First-principles data

Q: What does r2SCAN give for Ca3Co4Si4 (space group I-43m)?
A: The wavelength (dip in reflectance) is 430 nm and the reflectance (dip in reflectance) is 38 %.

Task: estimate the r2SCAN result for Ba2Zn3Al (space group Cm).
Answer: calculated band gap 0.00 eV

Q: What does r²SCAN+U give for CuMn2O6 (space group P-31m, No. 162)?
A: The wavelength (dip in reflectance) is 460 nm and the reflectance (dip in reflectance) is 28 %.

Task: estimate the r²SCAN+U result for RbFe(SO4)2 (space group P-3, No. 147).
Answer: elastic constant (C11) 80.2 GPa, elastic constant (C12) 5.6 GPa, elastic constant (C13) 16.1 GPa, elastic constant (C33) 32.1 GPa, elastic constant (C44) 21.5 GPa and elastic constant (C14) -0.8 GPa